Computed values

compound & space group & case & functional & result \\
\hline
orthorhombic titanium vanadium oxide (Ti2VO4) & Fdd2 & - & r2SCAN+U & maximum magnetic moment on an individual atom 2.00 Bohr magnetons; μ_0M_s 0.16 T \\
Sc2TiO5 & Cmc21 & (010) surface, on: anion & r2SCAN+U & adsorption energy of atomic hydrogen on a surface anion -0.30 eV \\
orthorhombic calcium gallium silicide (Ca2Ga3Si) & Pmm2 & (012)-oriented surface & r2SCAN & E_surf 0.9 J m-2 \\
monoclinic Ag2In2SeS3 & C2 & (001)-oriented surface & r2SCAN+rVV10 & E_surf 0.5 J m-2 \\
tetragonal silver magnesium aluminum sulfide (AgMg2AlS4) & I-42m & (101)-oriented surface & r2SCAN+rVV10 & E_surf 0.8 J m-2 \\
trigonal barium strontium oxide (BaSr2O3) & P-3m1 & - & r2SCAN & bulk modulus B_0 86 GPa \\
monoclinic Ga8Nb7PO32 & Cm & (021)-oriented surface & r2SCAN & E_surf 0.7 J m-2 \\
rhombohedral barium lutetium tungsten oxide (Ba6Lu2W3O18) & R-3m & (0001)-oriented surface & the study of adsorption in HSE06 (starting from r2SCAN's structures) & adsorption energy E_ads of OH calculated with the HSE06 hybrid functional 2.35 eV \\
monoclinic scandium gallium nitride (ScGa3N4) & Cm & - & r2SCAN & mean atomic volume 12 A^3/atom \\
trigonal Pt3SnBi5 intermetallic & P31m & - & r2SCAN & G-modulus 20 GPa; Young's modulus E 53 GPa \\
monoclinic PaOsAl2 intermetallic & P21/m & - & r2SCAN & crystallographic density D_x 10.70 g/cm³; decomposition energy (negative if stable) 58 meV/atom; E_coh per atom 5.93 eV per atom; electronic DOS g(E_F) 0.66 per eV per atom \\
orthorhombic Sc2TeS2 & Immm & Ni in an interstitial position & the study of a defect (r2SCAN+rVV10, against HSE06's band edges) & ΔE_f of the defect at midgap under optimal growth conditions for its formation 0.28 eV; interstitial formation energy at mid-gap (elemental reference) 0.28 eV \\
orthorhombic barium gallium nitride (BaGaN) & Cmcm & - & r2SCAN & formation energy from the elements -0.6 eV per atom \\
Y6WO12 & R-3 & (0001) surface & r2SCAN+rVV10 & E_surf 1.1 J m-2 \\
tetragonal ZnSnBi2 intermetallic & I-42d & (110)-oriented surface & r2SCAN & non-dissociative CH4 adsorption energy with the r2SCAN functional -0.07 eV \\
Mo3Te4 & R-3 & - & r2SCAN & particle elongation (Gibbs–Wulff construction) 1; equilibrium morphology flatness 1.06; average surface energy of the equilibrium crystal shape 0.28 J m-2; formation energy of a 5 nm nanoparticle -0.235 eV per atom \\